Relaxed structures from a DFT study of the ligand transfer O* + Hacac → O-H* + acac*, which hands acac to a top Ni atom (originally bonded to 5 O) on bare NiO(100)

They can include metastable forms and reference structures, such as a clean host or a free molecule. Learned potentials proposed many of the starting structures, and made any amorphous part.

A slab (C5H8Ni80O82), relaxed in r2SCAN+rVV10 with the first 64 atoms held:
175
Lattice="11.7531 0 0 2.9383 11.7208 0 0 0 27.5" pbc="T T F"
O 0 0.001 6
O 2.938 0.001 6
O 5.876 0.001 6
O 8.815 0.001 6
Ni 1.469 1.471 6.013
Ni 4.407 1.471 6.012
Ni 7.346 1.471 6.012
Ni 10.284 1.471 6.012
O 2.938 2.932 6
O 5.876 2.932 6
O 8.815 2.932 6
O 11.753 2.932 6
Ni 1.469 4.401 6.013
Ni 4.407 4.401 6.013
Ni 7.346 4.401 6.013
Ni 10.284 4.401 6.013
O 2.938 5.862 6
O 5.876 5.862 6
O 8.815 5.862 6
O 11.753 5.862 6
Ni 4.407 7.331 6.013
Ni 7.346 7.331 6.013
Ni 10.284 7.331 6.013
Ni 13.222 7.331 6.013
O 2.938 8.792 6
O 5.877 8.792 6
O 8.815 8.792 6
O 11.753 8.792 6
Ni 4.407 10.261 6.013
Ni 7.346 10.261 6.013
Ni 10.284 10.261 6.013
Ni 13.222 10.261 6.013
Ni 2.938 2.915 8.049
Ni 5.877 2.915 8.049
Ni 8.815 2.915 8.049
Ni 11.753 2.915 8.049
Ni 2.938 5.845 8.049
Ni 5.877 5.845 8.049
Ni 8.815 5.845 8.049
Ni 11.753 5.845 8.049
Ni 2.938 8.775 8.049
Ni 5.877 8.775 8.049
Ni 8.815 8.775 8.049
Ni 11.753 8.775 8.049
Ni 2.938 11.705 8.049
Ni 5.876 11.705 8.049
Ni 8.815 11.705 8.049
Ni 11.753 11.705 8.049
O 1.469 1.448 8.062
O 4.407 1.448 8.061
O 7.346 1.448 8.061
O 10.284 1.448 8.062
O 1.469 4.378 8.062
O 4.407 4.378 8.062
O 7.346 4.378 8.062
O 10.284 4.378 8.062
O 4.407 7.308 8.062
O 7.346 7.308 8.062
O 10.284 7.308 8.062
O 13.222 7.308 8.062
O 4.407 10.238 8.062
O 7.346 10.238 8.062
O 10.284 10.238 8.062
O 13.222 10.238 8.062
Ni 1.469 1.442 10.13
Ni 4.407 1.442 10.13
Ni 7.345 1.441 10.129
Ni 10.284 1.442 10.129
O 2.936 2.906 10.132
O 5.876 2.906 10.131
O 8.814 2.907 10.13
O 11.754 2.908 10.132
Ni 1.47 4.372 10.14
Ni 4.407 4.373 10.131
Ni 7.345 4.372 10.13
Ni 10.285 4.372 10.13
O 2.935 5.836 10.136
O 5.878 5.839 10.131
O 8.817 5.838 10.13
O 11.755 5.836 10.136
Ni 4.406 7.301 10.13
Ni 7.345 7.302 10.13
Ni 10.286 7.301 10.13
Ni 13.223 7.301 10.138
O 2.937 8.767 10.131
O 5.877 8.769 10.13
O 8.814 8.766 10.131
O 11.754 8.765 10.133
Ni 4.407 10.232 10.129
Ni 7.346 10.232 10.13
Ni 10.284 10.231 10.129
Ni 13.222 10.231 10.13
O 2.939 11.697 10.13
O 5.877 11.698 10.13
O 8.814 11.696 10.129
O 11.753 11.696 10.13
O 1.467 1.431 12.197
O 4.41 1.431 12.196
O 7.346 1.435 12.2
O 10.281 1.434 12.194
Ni 2.938 2.9 12.213
Ni 5.876 2.898 12.211
Ni 8.814 2.897 12.211
Ni 11.756 2.901 12.214
O 1.469 4.359 12.228
O 4.412 4.364 12.197
O 7.348 4.366 12.199
O 10.279 4.364 12.195
Ni 2.933 5.826 12.222
Ni 5.875 5.828 12.212
Ni 8.814 5.828 12.209
Ni 11.761 5.826 12.219
O 4.41 7.298 12.197
O 7.346 7.297 12.2
O 10.28 7.299 12.197
O 13.221 7.299 12.221
Ni 2.938 8.758 12.213
Ni 5.876 8.759 12.21
Ni 8.814 8.759 12.212
Ni 11.754 8.756 12.215
O 4.41 10.229 12.197
O 7.347 10.225 12.2
O 10.283 10.226 12.198
O 13.22 10.229 12.199
Ni 2.938 11.689 12.21
Ni 5.877 11.69 12.211
Ni 8.815 11.689 12.21
Ni 11.752 11.688 12.21
Ni 1.474 1.415 14.244
Ni 4.408 1.413 14.245
Ni 7.343 1.415 14.246
Ni 10.277 1.406 14.237
O 2.953 2.862 14.247
Ni 4.405 4.34 14.246
Ni 7.341 4.343 14.245
Ni 10.277 4.348 14.234
O 11.725 5.815 14.245
Ni 4.409 7.276 14.244
Ni 7.342 7.273 14.246
Ni 10.277 7.268 14.237
Ni 4.41 10.205 14.244
Ni 7.344 10.204 14.247
Ni 10.276 10.212 14.24
Ni 13.228 10.207 14.242
O 5.88 2.882 14.262
O 8.814 2.884 14.268
O 11.734 2.865 14.254
Ni 1.475 4.333 14.334
O 2.964 5.817 14.255
O 5.88 5.813 14.263
O 8.809 5.813 14.264
Ni 13.229 7.288 14.3
O 5.88 8.744 14.263
O 8.814 8.742 14.269
O 2.95 8.762 14.251
O 11.741 8.758 14.267
O 2.938 11.676 14.265
O 5.876 11.67 14.263
O 8.814 11.672 14.265
O 11.752 11.674 14.267
H 1.849 5.989 16.376
H 11.24 2.824 16.5
O 1.516 4.534 16.473
O 13.362 6.99 16.496
H 11.477 8.822 16.534
C 12.197 4.569 17.156
C 12.241 6.995 17.206
C 11.513 3.282 17.46
C 11.705 8.34 17.495
C 11.656 5.809 17.585
H 12.221 2.601 17.936
H 12.471 8.949 17.98
H 10.631 3.408 18.084
H 10.812 8.296 18.114
H 10.749 5.83 18.172

A slab (C5H8Ni80O82), relaxed in r2SCAN+rVV10 with the first 64 atoms held:
175
Lattice="11.7531 0 0 2.9383 11.7208 0 0 0 27.5" pbc="T T F"
O 0 0.001 6
O 2.938 0.001 6
O 5.876 0.001 6
O 8.815 0.001 6
Ni 1.469 1.471 6.013
Ni 4.407 1.471 6.012
Ni 7.346 1.471 6.012
Ni 10.284 1.471 6.012
O 2.938 2.932 6
O 5.876 2.932 6
O 8.815 2.932 6
O 11.753 2.932 6
Ni 1.469 4.401 6.013
Ni 4.407 4.401 6.013
Ni 7.346 4.401 6.013
Ni 10.284 4.401 6.013
O 2.938 5.862 6
O 5.876 5.862 6
O 8.815 5.862 6
O 11.753 5.862 6
Ni 4.407 7.331 6.013
Ni 7.346 7.331 6.013
Ni 10.284 7.331 6.013
Ni 13.222 7.331 6.013
O 2.938 8.792 6
O 5.877 8.792 6
O 8.815 8.792 6
O 11.753 8.792 6
Ni 4.407 10.261 6.013
Ni 7.346 10.261 6.013
Ni 10.284 10.261 6.013
Ni 13.222 10.261 6.013
Ni 2.938 2.915 8.049
Ni 5.877 2.915 8.049
Ni 8.815 2.915 8.049
Ni 11.753 2.915 8.049
Ni 2.938 5.845 8.049
Ni 5.877 5.845 8.049
Ni 8.815 5.845 8.049
Ni 11.753 5.845 8.049
Ni 2.938 8.775 8.049
Ni 5.877 8.775 8.049
Ni 8.815 8.775 8.049
Ni 11.753 8.775 8.049
Ni 2.938 11.705 8.049
Ni 5.876 11.705 8.049
Ni 8.815 11.705 8.049
Ni 11.753 11.705 8.049
O 1.469 1.448 8.062
O 4.407 1.448 8.061
O 7.346 1.448 8.061
O 10.284 1.448 8.062
O 1.469 4.378 8.062
O 4.407 4.378 8.062
O 7.346 4.378 8.062
O 10.284 4.378 8.062
O 4.407 7.308 8.062
O 7.346 7.308 8.062
O 10.284 7.308 8.062
O 13.222 7.308 8.062
O 4.407 10.238 8.062
O 7.346 10.238 8.062
O 10.284 10.238 8.062
O 13.222 10.238 8.062
Ni 1.47 1.439 10.13
Ni 4.407 1.44 10.13
Ni 7.345 1.441 10.129
Ni 10.285 1.441 10.129
O 2.937 2.905 10.129
O 5.877 2.906 10.13
O 8.815 2.908 10.13
O 11.752 2.907 10.13
Ni 1.469 4.371 10.129
Ni 4.408 4.372 10.129
Ni 7.345 4.372 10.13
Ni 10.284 4.372 10.13
O 2.938 5.835 10.129
O 5.878 5.838 10.13
O 8.816 5.836 10.13
O 11.753 5.835 10.129
Ni 4.408 7.303 10.131
Ni 7.345 7.303 10.131
Ni 10.284 7.302 10.129
Ni 13.223 7.302 10.13
O 2.939 8.768 10.131
O 5.877 8.769 10.135
O 8.814 8.766 10.13
O 11.752 8.767 10.13
Ni 4.408 10.232 10.14
Ni 7.345 10.232 10.137
Ni 10.284 10.232 10.129
Ni 13.223 10.232 10.13
O 2.939 11.698 10.132
O 5.876 11.695 10.134
O 8.814 11.696 10.132
O 11.753 11.699 10.13
O 1.467 1.441 12.194
O 4.41 1.438 12.197
O 7.347 1.437 12.198
O 10.283 1.439 12.196
Ni 2.939 2.899 12.208
Ni 5.877 2.899 12.212
Ni 8.814 2.9 12.21
Ni 11.753 2.899 12.212
O 1.469 4.363 12.199
O 4.408 4.364 12.198
O 7.346 4.366 12.199
O 10.285 4.364 12.2
Ni 2.938 5.829 12.211
Ni 5.876 5.83 12.212
Ni 8.815 5.829 12.211
Ni 11.754 5.827 12.211
O 4.407 7.291 12.197
O 7.348 7.292 12.197
O 10.286 7.292 12.196
O 13.218 7.292 12.196
Ni 2.94 8.76 12.213
Ni 5.875 8.764 12.22
Ni 8.815 8.758 12.211
Ni 11.754 8.757 12.21
O 4.403 10.224 12.228
O 7.353 10.224 12.219
O 10.286 10.228 12.198
O 13.217 10.229 12.198
Ni 2.94 11.685 12.214
Ni 5.876 11.68 12.219
Ni 8.814 11.687 12.215
Ni 11.753 11.689 12.212
Ni 1.476 1.419 14.229
Ni 4.403 1.422 14.238
Ni 7.351 1.421 14.24
Ni 10.277 1.417 14.238
Ni 1.47 4.347 14.246
Ni 4.408 4.349 14.246
Ni 7.345 4.348 14.247
Ni 10.284 4.346 14.248
Ni 4.404 7.279 14.245
Ni 7.348 7.275 14.244
Ni 10.286 7.271 14.245
Ni 13.222 7.273 14.244
O 2.917 8.729 14.249
Ni 10.289 10.196 14.24
Ni 13.223 10.199 14.243
O 5.88 11.701 14.245
O 2.938 2.889 14.265
O 5.877 2.884 14.27
O 8.815 2.885 14.266
O 11.754 2.884 14.272
O 2.938 5.81 14.263
O 5.877 5.81 14.264
O 8.816 5.81 14.263
O 11.753 5.811 14.265
O 5.879 8.72 14.256
O 8.834 8.73 14.25
O 11.753 8.744 14.263
Ni 4.39 10.206 14.333
Ni 7.356 10.2 14.297
O 8.829 11.685 14.267
O 11.752 11.674 14.269
O 14.674 11.692 14.252
H 6.052 9.835 16.374
H 5.986 0.165 16.541
O 7.05 10.061 16.499
O 4.586 10.205 16.473
H 11.938 0.885 16.558
C 7.072 11.183 17.209
C 4.646 11.276 17.151
C 0.446 0.294 17.446
C 8.427 11.693 17.501
C 2.959 0.069 17.585
H 14.321 11.309 17.598
H 9.01 10.925 18.014
H 5.459 0.881 18.098
H 2.997 0.976 18.171
H 0.549 0.965 18.296

A slab (C5H8Ni80O82), relaxed in r2SCAN+rVV10 with the first 64 atoms held:
175
Lattice="11.7531 0 0 2.9383 11.7208 0 0 0 27.5" pbc="T T F"
O 0 0.001 6
O 2.938 0.001 6
O 5.876 0.001 6
O 8.815 0.001 6
Ni 1.469 1.471 6.013
Ni 4.407 1.471 6.012
Ni 7.346 1.471 6.012
Ni 10.284 1.471 6.012
O 2.938 2.932 6
O 5.876 2.932 6
O 8.815 2.932 6
O 11.753 2.932 6
Ni 1.469 4.401 6.013
Ni 4.407 4.401 6.013
Ni 7.346 4.401 6.013
Ni 10.284 4.401 6.013
O 2.938 5.862 6
O 5.876 5.862 6
O 8.815 5.862 6
O 11.753 5.862 6
Ni 4.407 7.331 6.013
Ni 7.346 7.331 6.013
Ni 10.284 7.331 6.013
Ni 13.222 7.331 6.013
O 2.938 8.792 6
O 5.877 8.792 6
O 8.815 8.792 6
O 11.753 8.792 6
Ni 4.407 10.261 6.013
Ni 7.346 10.261 6.013
Ni 10.284 10.261 6.013
Ni 13.222 10.261 6.013
Ni 2.938 2.915 8.049
Ni 5.877 2.915 8.049
Ni 8.815 2.915 8.049
Ni 11.753 2.915 8.049
Ni 2.938 5.845 8.049
Ni 5.877 5.845 8.049
Ni 8.815 5.845 8.049
Ni 11.753 5.845 8.049
Ni 2.938 8.775 8.049
Ni 5.877 8.775 8.049
Ni 8.815 8.775 8.049
Ni 11.753 8.775 8.049
Ni 2.938 11.705 8.049
Ni 5.876 11.705 8.049
Ni 8.815 11.705 8.049
Ni 11.753 11.705 8.049
O 1.469 1.448 8.062
O 4.407 1.448 8.061
O 7.346 1.448 8.061
O 10.284 1.448 8.062
O 1.469 4.378 8.062
O 4.407 4.378 8.062
O 7.346 4.378 8.062
O 10.284 4.378 8.062
O 4.407 7.308 8.062
O 7.346 7.308 8.062
O 10.284 7.308 8.062
O 13.222 7.308 8.062
O 4.407 10.238 8.062
O 7.346 10.238 8.062
O 10.284 10.238 8.062
O 13.222 10.238 8.062
Ni 1.469 1.44 10.13
Ni 4.407 1.441 10.128
Ni 7.346 1.441 10.13
Ni 10.285 1.441 10.131
O 2.938 2.906 10.13
O 5.878 2.907 10.13
O 8.816 2.907 10.131
O 11.753 2.906 10.131
Ni 1.469 4.371 10.129
Ni 4.408 4.372 10.129
Ni 7.347 4.372 10.13
Ni 10.284 4.372 10.13
O 2.937 5.836 10.129
O 5.877 5.836 10.129
O 8.815 5.837 10.131
O 11.752 5.836 10.13
Ni 4.407 7.303 10.129
Ni 7.346 7.302 10.132
Ni 10.284 7.302 10.13
Ni 13.222 7.302 10.13
O 2.938 8.767 10.13
O 5.878 8.769 10.13
O 8.815 8.767 10.132
O 11.753 8.767 10.131
Ni 4.406 10.232 10.138
Ni 7.346 10.233 10.136
Ni 10.284 10.232 10.13
Ni 13.223 10.232 10.131
O 2.937 11.697 10.134
O 5.876 11.696 10.132
O 8.815 11.697 10.132
O 11.753 11.698 10.131
O 1.468 1.44 12.197
O 4.411 1.439 12.192
O 7.347 1.437 12.199
O 10.284 1.436 12.201
Ni 2.939 2.898 12.21
Ni 5.879 2.901 12.21
Ni 8.816 2.899 12.213
Ni 11.752 2.898 12.212
O 1.469 4.364 12.199
O 4.407 4.364 12.197
O 7.347 4.365 12.201
O 10.284 4.365 12.201
Ni 2.937 5.827 12.209
Ni 5.878 5.83 12.211
Ni 8.815 5.829 12.214
Ni 11.753 5.827 12.211
O 4.405 7.29 12.19
O 7.351 7.289 12.202
O 10.285 7.296 12.198
O 13.217 7.292 12.198
Ni 2.939 8.76 12.213
Ni 5.877 8.764 12.207
Ni 8.811 8.759 12.214
Ni 11.753 8.759 12.212
O 4.4 10.225 12.223
O 7.354 10.229 12.219
O 10.286 10.228 12.198
O 13.218 10.226 12.203
Ni 2.941 11.684 12.221
Ni 5.874 11.68 12.211
Ni 8.815 11.688 12.214
Ni 11.755 11.69 12.212
Ni 1.468 1.416 14.237
Ni 4.417 1.422 14.229
Ni 7.353 1.419 14.246
Ni 10.285 1.414 14.247
Ni 1.469 4.344 14.246
Ni 4.409 4.347 14.245
Ni 7.346 4.35 14.249
Ni 10.283 4.344 14.249
Ni 4.399 7.271 14.23
Ni 10.287 7.267 14.238
Ni 13.221 7.272 14.246
O 5.884 8.728 14.216
Ni 10.292 10.209 14.24
O 5.887 11.701 14.233
O 2.941 2.885 14.267
O 5.879 2.886 14.266
O 8.816 2.886 14.266
O 11.756 2.885 14.267
O 2.937 5.808 14.261
O 5.87 5.81 14.261
O 8.816 5.815 14.27
O 11.751 5.811 14.265
Ni 7.338 7.277 14.263
O 2.922 8.724 14.253
O 8.825 8.745 14.255
O 11.749 8.744 14.268
Ni 4.401 10.188 14.329
Ni 7.351 10.222 14.301
Ni 13.228 10.2 14.25
O 2.931 11.681 14.269
O 8.829 11.686 14.268
O 11.754 11.673 14.267
H 9.356 8.398 16.545
H 5.838 8.6 16.521
O 4.82 9.984 16.466
H 1.269 0.699 16.598
H 2.96 1.302 16.736
O 6.715 8.224 16.825
C 5.659 10.873 16.764
C 7.053 10.561 16.919
C 7.506 9.263 17.028
C 2.248 0.541 17.06
H 7.749 11.361 17.133
C 8.894 8.905 17.399
H 9.48 9.785 17.654
H 2.123 0.64 18.144
H 8.883 8.207 18.238
